Calculated properties

PBE+U run on TlVO₃ (thallium vanadium oxide) [Pbcm], (010) surface, 21.9 Å film finished: E_vac − E_CBM = 3.83 eV